* Mg2RuZn (Imm2, orthorhombic): PBEsol+DMFT maximum dynamically screened moment of a d shell in the paramagnetic state 0.104 μ_B, max. d-shell μ_inst 1.286 μ_B, quasiparticle mass renormalisation 1.124
* YRuP (P-62m, hexagonal): PBEsol+DMFT maximum dynamically screened moment of a d shell in the paramagnetic state 0.085 μ_B, max. d-shell μ_inst 1.462 μ_B, quasiparticle mass renormalisation 1.121
* MnCo (Pmma, orthorhombic): PBEsol+DMFT maximum dynamically screened moment of a d shell in the paramagnetic state 0.433 μ_B, max. d-shell μ_inst 2.107 μ_B, quasiparticle mass renormalisation 1.561
* CoPdNi4 (F-43m, cubic): PBEsol+DMFT maximum dynamically screened moment of a d shell in the paramagnetic state 1.610 μ_B, max. d-shell μ_inst 1.869 μ_B
* Mg3Mn3Se4Te2 (P3m1, trigonal), at the lattice parameters of Mg3Zn3Se4Te2: PBEsol+DMFT maximum dynamically screened moment of a d shell in the paramagnetic state 4.806 μ_B, max. d-shell μ_inst 4.826 μ_B
* Sc5Nb2O12 (C2/m, monoclinic), (100) in-plane biaxial strain of -1%: PBEsol+DMFT maximum dynamically screened moment of a d shell in the paramagnetic state 0.045 μ_B, max. d-shell μ_inst 1.411 μ_B, quasiparticle mass renormalisation 1.089
* Hf5TiSn2 (I4/mmm, tetragonal): PBEsol+DMFT maximum dynamically screened moment of a d shell in the paramagnetic state 0.415 μ_B, max. d-shell μ_inst 1.669 μ_B, quasiparticle mass renormalisation 1.111
* LaPd2In (R-3m, rhombohedral): PBEsol+DMFT maximum dynamically screened moment of a d shell in the paramagnetic state 0.009 μ_B, max. d-shell μ_inst 0.699 μ_B, quasiparticle mass renormalisation 1.009
* ramsdellite-type titanium dioxide, at the lattice parameters of ZrO2: PBEsol+DMFT maximum dynamically screened moment of a d shell in the paramagnetic state 0.000 μ_B, max. d-shell μ_inst 1.167 μ_B
* ZrTi2AgN (P4/mmm), +1% uniaxial strain along [110]: PBEsol+DMFT maximum dynamically screened moment of a d shell in the paramagnetic state 0.287 μ_B, max. d-shell μ_inst 1.614 μ_B, quasiparticle mass renormalisation 1.316
* TiV2Ga3 (Cmmm), -1.2% uniaxial strain along [010]: PBEsol+DMFT maximum dynamically screened moment of a d shell in the paramagnetic state 0.252 μ_B, max. d-shell μ_inst 1.859 μ_B, quasiparticle mass renormalisation 1.303
* FeRuAl4 (Cmmm): PBEsol+DMFT maximum dynamically screened moment of a d shell in the paramagnetic state 0.127 μ_B, max. d-shell μ_inst 1.603 μ_B, quasiparticle mass renormalisation 1.276
* Zr3FeRh2 (P4/mmm, tetragonal): PBEsol+DMFT maximum dynamically screened moment of a d shell in the paramagnetic state 0.644 μ_B, max. d-shell μ_inst 1.804 μ_B, quasiparticle mass renormalisation 1.419
* ZnNiSb2 (P-3m1, trigonal), at the lattice parameters of AuNiSb2: PBEsol+DMFT maximum dynamically screened moment of a d shell in the paramagnetic state 0.047 μ_B, max. d-shell μ_inst 0.961 μ_B, quasiparticle mass renormalisation 1.114
* CoPt3 (Pm-3m, cubic), (001) in-plane biaxial strain of +3%: PBEsol+DMFT maximum dynamically screened moment of a d shell in the paramagnetic state 1.816 μ_B, max. d-shell μ_inst 1.999 μ_B
* chromium monogermanide (P2_13, cubic): PBEsol+DMFT maximum dynamically screened moment of a d shell in the paramagnetic state 1.291 μ_B, max. d-shell μ_inst 2.400 μ_B, quasiparticle mass renormalisation 2.586